{"compound": "amorphous SiO2 with 4.1 × 10¹⁴ OH groups/cm²", "system": "reaction O-H* + O-Al(OH)2* → (O)2Al(OH)* + H2O (condensation; following O-H* + AlMe3 → O-AlMe2* + CH4 and then O-AlMe2* + H2O → O-AlMe(OH)* + CH4 and then O-AlMe(OH)* + H2O → O-Al(OH)2* + CH4; the grafted Al is bonded to one O and one OH of the surface), slab area 1.45 nm² per cell", "method": "r2SCAN+rVV10", "remark": "one patch of a glass that a learned potential made", "vacuum-aligned highest occupied eigenvalue of the slab in the final state without any gas-phase product [eV]": -7.86, "vacuum-referenced LUMO level of the slab after the step and desorption of any gaseous product [eV]": -2.04, "reaction-induced change in the cell's outward surface dipole, with any gaseous byproduct removed, relative to the surface before the step [e Å]": 0.25}
{"compound": "wurtzite GaN", "space_group": "#186", "system": "boron on the gallium site next to aluminum on the gallium site (B_Ga–Al_Ga), charge +1, Cs symmetry, local vibrational mode: the 9th highest of 10 found about its light atoms, in a phonon gap", "method": "r2SCAN", "remark": "further local modes may be missing", "kinetic energy distribution (KED) fraction for the Al atom in the defect": 0.47, "fraction of the mode's kinetic energy on a nearby Ga atom (larger contribution of 2 such atoms)": 0.08, "proportion of the vibrational mode's kinetic energy carried by an N neighbour 1.88 Å away from the Al of the defect (greater share of 2 such neighbours)": 0.08, "fractional contribution to the mode's kinetic energy from the smaller contributor of 2 nitrogen atoms 1.88 Å from the defect's aluminum": 0.07, "modal KE fraction (nearby Ga, lower value of 2)": 0.07, "angle of the mode eigenvector to the crystallographic c axis at the defect's aluminum atom [degrees]": 89}
{"compound": "the reaction NH3* → NH2* + H* on Ru(10-15) precovered with 1.2 dmpd per nm²", "system": "1.69 nm² cell, dmpd: 2,4-dimethylpentadienyl", "method": "RPBE//rev-vdW-DF2", "remark": "any barrier to entering the layer is left out", "energy of the activated complex relative to the reactant in the gas phase [eV]": 0.40}
{"compound": "Sb_2 supported on hydroxylated α-Al2O3 (0001) with 15.3 bridging OH/nm²", "system": "lowest-energy flat-lying configuration", "method": "r2SCAN+rVV10", "remark": "the flat form isn't level", "minimum intra-cluster Sb-Sb bond length [Å]": 2.50, "shortest interatomic distance to O in the surface [Å]": 2.58, "Q_Bader of the cluster [e]": 0.01, "net Hirshfeld spin moment of the cluster [μB]": 0.0, "energy to detach the cluster from the support with its shape held frozen (positive if bound) [eV]": 0.60}
{"compound": "Sn on Zn's site with added H near the interface of amorphous Al2O3 on ZnO(11-20)", "system": "2.3 angstroms inside the ZnO from interface 1", "method": "HSE06", "remark": "one site in one model", "total spin magnetization in charge state +1 [μB]": 0.00}
{"compound": "ZnS", "space_group": "#216", "system": "under (111)[11-2] shear, all other stress components relaxed", "method": "r2SCAN", "remark": "not checked against measurements; another distortion may set in much earlier", "γ_eng at τ_peak [%]": 52.5}
{"compound": "MoOCl4* → MoOCl3* + Cl* on Mo(321) precovered with 7.2 CO/nm²", "system": "cell cross-section 1.11 nm^2", "method": "harmonic transition-state theory on RPBE//rev-vdW-DF2", "remark": "the layer rearranges into a higher form than its reference, and a lower one may exist; it may split as it lands; may be too fast, as any rise to the separated fragments isn't counted", "lg(k_fwd/s⁻¹) at 200 °C": 7.7, "lg(k_fwd/s⁻¹) at 300 °C": 8.6, "lg(k_fwd/s⁻¹) at 400 °C": 9.3}
{"compound": "free-standing Hf0.5Zr0.5O2 slab (parent phase: monoclinic P21/c, orientation: (111), cation layers: 6)", "system": "plane-by-plane Hf–Zr alternation, no passivation, La_Hf ×2 and V_O ×1 per 49 Å², dopants in the second cation plane", "method": "r2SCAN+rVV10", "remark": "not checked against measurements", "average effective coordination number of La": 7.15, "average nearest-neighbor bond length of La [Å]": 2.447, "mean net atomic charge of La from Bader analysis [e]": 2.16, "shortest interatomic distance d(La–La) [Å]": 3.64, "closest La-to-O-vacancy distance [Å]": 3.51, "average change in bond vectors far from the dopants [Å]": 0.07}
{"compound": "Sr/Hf co-substituted wurtzite AlN with cation-site fractions of 12.5% Sr and 12.5% Hf", "system": "zero pressure, one Al36Sr6Hf6N48 SQS", "method": "PBEsol", "static k value perpendicular to the c-axis at fixed strain": 10.55, "static dielectric constant along c at fixed strain": 12.39}
{"compound": "clean (111) surface of rhodium", "system": "F atom (in F4W; bonded to W; one of 4 alike) of the adsorbed product of the step WF5* → WF4* + F* (earlier: WF6 dissociates at its bond to F), at a coverage of 1.01/nm²", "method": "PBEsol ΔSCF on r2SCAN+rVV10 geometries", "remark": "its lab check passed, but had no case like this; the product may have lower forms", "EB(F 1s) (EF = 0, calibrated to one experimental line) [eV]": 684.56}
{"compound": "originally bare monoclinic HfO2(-111) on which O has been replaced by 2 Cl at 0.8 per nm²", "system": "recoil ejection of HfCl2 from the surface, HfCl2 incl. shared ligands, outward surface-normal kick, 5 Hf-O, 3 Cl-Hf surface bonds, Hf 1.77 Å below the top atom, 1.31 nm² cell, 0 K", "method": "r2SCAN", "remark": "not checked against measurements", "neutral HfCl2 removal energy at frozen geometry [eV]": 19.65}
{"compound": "a-GaZnO (Ga:Zn = 1:2)", "system": "O atom (bonded to 1 Ga and 2 Zn at 1.80 to 1.92 Å), quenched, defect-free, sample ID 3", "method": "r2SCAN", "remark": "such values missed their lab check; a learned potential made the glass", "¹⁷O QCC (C_Q) [MHz]": 4.68, "asymmetry parameter η of the electric field gradient tensor": 0.83}
{"compound": "first saddle point on the reaction path for In–P bond rupture by HF in water-solvated InCl2(H2O)-PH2 (cluster model for InP)", "system": "3 further explicit waters, etchant at 1 mol/L, a path on which the metal first binds the new group; at this point: H transfer", "method": "ωB97M-V/SMD//B3LYP-D4", "In–P(leaving group) Wiberg bond index": 0.66, "IAO partial charge of the central In [e]": 1.18, "q_IAO(leaving P) [e]": -0.01}
{"compound": "polar orthorhombic (Pca21) Hf0.5Zr0.5O2 with Eu on 12.5% of the cation sites and compensating vacancies on 3.12% of the O sites", "system": "stress-free, one quasi-random Hf14Zr14Eu4O62 cell, uniform polarization reversal through the tetragonal structure", "method": "HSE06 on r2SCAN+rVV10 geometries", "remark": "not checked against measurements; the tetragonal structure is distorted; the reversed state isn't stable", "barrier to reach the tetragonal phase [meV per formula unit]": 24.5}
{"compound": "single Co adatom on Ta(110) with Zn in a quarter of its top layer", "method": "r2SCAN+rVV10", "remark": "this method missed its lab check on metal adatoms; functionals disagree on its spin; the added element's arrangement is assumed", "energy of adsorption from the free atom (negative for stable adsorption) [eV]": -4.521}
{"compound": "amorphous In-Ga-Zn oxide (In:Ga:Zn = 1:2:1)", "system": "In atom (bonded to 5 O and 1 H; to 5 O without the defect; 2.08 Å from the defect) at interstitial H (charge -1; as H on metal; nearest metals Ga at 1.6 Å, In at 2.1 Å, Zn at 2.9 Å, Zn at 3.4 Å and Zn at 3.4 Å)", "method": "r2SCAN", "remark": "not checked against measurements; a learned potential made the glass; usually not the lowest form at this charge; includes a lasting rearrangement of the glass; without the cell's charged background, about 0.2 eV higher per unit of positive charge; with the core hole its sign may differ", "initial-state In 1s core-level binding energy shift relative to the In average in the defect-free film [eV]": 0.13, "initial-state chemical shift of the In 1s XPS binding energy from the same atom's defect-free value [eV]": 0.19}
{"compound": "β-Ga2O3", "space_group": "C2/m", "system": "Ge on Ga's site next to Mg on Ga's site, charge +1, spin 1/2, on the Ga site with 4 O at a mean 1.84 Å and the Ga site with 6 O at a mean 2.00 Å, about C1 symmetry, nucleus: Ga with 4 O at 1.82 to 1.91 Å, 3.25 Å from the atom with the most spin", "method": "HSE06", "Voronoi atomic spin population ρ [electrons]": -0.004, "s contribution to the site's PAW-sphere spin magnetisation [electrons]": -0.002, "p-projected spin magnetization within the atom's PAW sphere [electrons]": -0.004, "d contribution to the site's PAW-sphere spin magnetisation [electrons]": 0.002}
{"compound": "a-GaZnO (Ga:Zn = 2:1)", "system": "Zn atom (bonded to 4 O; 3.15 Å from the defect) at interstitial H (charge +1; as a hydroxyl; nearest metals Ga at 2.4 Å, Ga at 2.6 Å, Zn at 2.6 Å, Ga at 2.6 Å and Zn at 3.2 Å)", "method": "LAK on r2SCAN geometries", "remark": "such values missed their lab check; a learned potential made the glass", "C_Q(⁶⁷Zn) [MHz]": 13.7}
{"compound": "R3m phase of InGaZnO4 with hafnium impurities occupying 4% of the indium lattice sites (4.9×10²⁰ per cm³)", "system": "crystal with Ga and Zn in separate layers, periodic array of neutral dopants, at the undoped r2SCAN lattice, a competing form, site symmetry 3m", "method": "r2SCAN", "remark": "not checked against measurements", "relative energy ΔE with respect to the lowest-energy configuration of site symmetry 3m [eV]": 0.00, "average Hf nearest-neighbor distance [Å]": 2.103, "min. NN distance of Hf [Å]": 2.099, "length of the longest bond between hafnium and its nearest neighbours [Å]": 2.106, "displacement of the Hf atom from its ideal lattice site [Å]": 0.04}
{"compound": "HfO2 + 6.25 at.% Ca + 12.5 at.% Ta (cation basis), orthorhombic Pbca, antipolar", "system": "zero pressure, one Hf26Ta4Ca2O64 SQS", "method": "r2SCAN+rVV10", "remark": "not checked against measurements", "relative energy (polar Pca2_1 phase = 0) [meV per formula unit]": -16.3}
{"compound": "HfO2 on SiO2 on Si(110)", "system": "Si dangling bond (backed by three Si, a centre of the Pb family) with added H near the interface, 0.6 Å from the bottom SiO2/Si(110) interface (interface 4), on the Si side", "method": "r2SCAN", "remark": "one site in one model; a lower structure may be missing; the same calculation in HSE06 missed its lab check", "detachment energy of hydrogen as a free atom, with the charge state staying at 0 [eV]": 3.43, "hydrogen binding energy referenced to the free atom for a Fermi level at the silicon valence band edge (positive when bound) [eV]": 3.43, "binding energy relative to an isolated H atom with the Fermi level at Si midgap (positive = bound) [eV]": 3.43, "binding energy Eb with respect to a free H atom (EF at the Si CBM, Eb > 0 if bound) [eV]": 3.32}
{"compound": "a-Si2N2O (1.7 NH2 nm⁻², 3.4 OH nm⁻², 3.4 NH nm⁻²)", "system": "etch step (*NH)(*O)SiF2 + HF(g) + HF(g) → (*NH)SiF3 + *OH + HF(g) (HF breaking the Si-O back bond, with a second HF as the proton's relay; once the site has reacted with 1 HF), at the Si initially bonded to F at 1.58 and 1.60 Å, O at 1.62 Å and N at 1.68 Å, breaking its 1.62 Å bond, 1.18 nm² cell", "method": "HSE06-D3(BJ)//r2SCAN+rVV10", "remark": "not checked against measurements; a proton is already shared or passed in the adsorbed state; one patch of a glass that a learned potential made; one site of one small amorphous model; the surface is metastable, as it has a lower form", "energy change on co-adsorbing the two unreacted molecules (negative means bound) [eV]": -1.62}
{"compound": "clean diamond(100)-(2×1) surface with symmetric dimers", "system": "C atom (in CH3; bonded to 3 H, and to C of the surface) of reacted SiMe3(NMe2) (split into C4H12NSi (on C) and CH3 (on C)), at a coverage of 0.99/nm²", "method": "HSE06 ΔSCF on r2SCAN+rVV10 geometries", "remark": "its lab check passed, but had no case like this; other products may be lower", "C 1s binding energy (referenced to the vacuum level of the adsorbate-free surface, calibrated to one measured line) [eV]": 289.83, "C 1s binding energy shift relative to the substrate peak [eV]": -1.17}
{"compound": "gaseous Lu(C15H26NSi)(C4H14NSi2)2 (C15H26NSi has SMILES Cc1c(C)c(C)[c-]([Si](C)(C)N2CCCC2)c1C, C4H14NSi2 has SMILES C[SiH](C)[N-][SiH](C)C)", "system": "from the crystal with space group P21/c, 4 formula units per primitive cell", "method": "rev-vdW-DF2", "molecular dipole moment [D]": 4.82, "mean bond length ⟨d(Lu–N)⟩ [Å]": 2.324, "mean bond length ⟨d(Lu–C)⟩ [Å]": 2.632}